First-principles data

Q: What does r²SCAN give for Mg3ZnS4 (space group No. 215)?
A: The mass density is 2.53 g/cc, the formation energy ΔEcp relative to the most competing phases is 35 meV atom⁻¹ and the crystal binding energy relative to isolated atoms is 3.77 eV/atom.

Q: What does r2SCAN+rVV10 give for CsLiZn10Al2 (space group No. 87)?
A: The computed bandgap is 0.00 eV.

Task: estimate the HSE06 with spin-orbit coupling where it matters, averaged at 300 K, over all directions result for MgCdZn2Be4Te8 (space group No. 81) (carriers: holes).
Answer: HSE06 mean hole effective mass mh* 0.49 mₑ

Task: estimate the HSE result for CaSnS2 (space group R-3m).
Answer: computed bandgap 1.79 eV

Task: estimate the r2SCAN+U+rVV10 result for the (201) surface plane of TaMo2O8 (space group No. 8).
Answer: γ_surf 0.78 J m-2

Task: estimate the r²SCAN result for the (22-1) surface plane of HfMo7 (space group No. 12).
Answer: γ_surf 2.82 J m-2

Q: What does r²SCAN give for Zr3P2S2 (space group No. 65)?
A: The bulk modulus K is 100 GPa.

Q: What does r²SCAN give for the (001) surface plane of LaCo9Ge4 (space group No. 140)?
A: The workfunction is 3.23 eV.

Task: estimate the r²SCAN result for MgPt (space group No. 221).
Answer: mass density 11.81 g/cc, crystal binding energy relative to isolated atoms 4.58 eV/atom and total density of states (TDOS) at EF 0.452 per eV per atom

Q: What does r²SCAN give for Zr2Ta4InC4Bi (space group No. 156) (remark: with spin-orbit coupling)?
A: The formation energy ΔEcp relative to the most competing phases is 82 meV atom⁻¹.

Q: What does DFT-LDA give for La5Sn3Se (space group P63/mcm)?
A: The atomic volume is 29.8 A^3/atom.

Task: estimate the GGA-PBEsol result for La3GaHf5Se3S10 (space group No. 12).
Answer: atomic volume 22.2 A^3/atom

Q: What does r²SCAN give for the (112) surface plane of GdCo2AsN (space group No. 63)?
A: The r2SCAN E_ads(NH3, molecular) is -0.94 eV.

Q: What does r²SCAN give for BaSc8Sn2Te8 (space group No. 10)?
A: The modulus of elasticity in shear is 28 GPa and the tensile modulus is 69 GPa.

Q: What does G0W0 with spin-orbit coupling give for AgGa(CO3)2 (space group No. 148)?
A: The computed bandgap is 5.84 eV.

Q: What does r2SCANh give for Na3LiW4Mo2Se8 (space group P-1)?
A: The net magnetization is 0.00 μB per atom.